formula	system	theory	remark	result
amorphous Ga-Zn oxide (Ga:Zn = 1:1)	Ga atom (bonded to 4 O at 1.80 to 1.91 Å), defect-free, quenched sample 8	LAK on r2SCAN geometries	such values missed their lab check; a learned potential made the glass	⁷¹Ga quadrupolar coupling constant C_Q 17.8 MHz
a-InGaO (In:Ga = 1:2)	Ga atom (bonded to 4 O; 2.84 Å from the defect) at interstitial H (charge -1; as H on metal; nearest metals Ga at 1.5 Å, Ga at 1.9 Å, Ga at 2.8 Å, In at 3.0 Å and Ga at 3.1 Å)	HSE06 on r2SCAN geometries	such values missed their lab check; a learned potential made the glass; usually not the lowest form at this charge	⁷¹Ga quadrupolar coupling constant C_Q 16.6 MHz
a-GaZnO (Ga:Zn = 5:1)	Ga atom (bonded to 5 O; to 4 O without the defect; 2.43 Å from the defect) at interstitial H (charge -1; as a hydroxyl; nearest metals Ga at 2.4 Å, Ga at 2.5 Å, Ga at 2.9 Å, Ga at 3.0 Å and Ga at 3.2 Å)	r2SCAN meta-GGA	such values missed their lab check; a learned potential made the glass; metals trap two of the electrons; includes a lasting rearrangement of the glass	⁷¹Ga quadrupolar coupling constant C_Q -10.4 MHz; asymmetry parameter η of the electric field gradient tensor 0.56
amorphous Ga2O3	Ga atom (bonded to 4 O at 1.84 to 1.91 Å), defect-free, quenched sample 7	LAK on r2SCAN geometries	such values missed their lab check; a learned potential made the glass	⁷¹Ga quadrupolar coupling constant C_Q 18.2 MHz
a-GaZnO (Ga:Zn = 2:1)	Ga atom (bonded to 4 O at 1.83 to 1.87 Å) (the higher in coupling of 2 such), defect-free, quenched sample 3	LAK on r2SCAN geometries	such values missed their lab check; a learned potential made the glass	⁷¹Ga quadrupolar coupling constant C_Q -10.4 MHz
a-InGaO (In:Ga = 1:5)	Ga atom (bonded to 4 O; 3.16 Å from the defect) at an O vacancy holding two H (charge +2; as one H on metal and a hydroxyl; the missing O was bonded to 1 In and 2 Ga; nearest metals Ga at 1.8 Å, Ga at 1.9 Å, In at 2.5 Å, Ga at 3.2 Å and Ga at 3.6 Å)	HSE06 on r2SCAN geometries	such values missed their lab check; a learned potential made the glass	⁷¹Ga quadrupolar coupling constant C_Q -20.4 MHz
a-In–Ga–Zn–O with cation ratio In:Ga:Zn = 2:3:1	Ga atom (bonded to 5 O; 3.97 Å from the defect) at an O vacancy (charge 0; the missing O was bonded to 2 In and 2 Ga; nearest metals Ga at 1.6 Å, In at 2.0 Å, In at 2.2 Å, Ga at 2.2 Å and Zn at 3.5 Å)	LAK on r2SCAN geometries	such values missed their lab check; a learned potential made the glass	⁷¹Ga quadrupolar coupling constant C_Q 17.8 MHz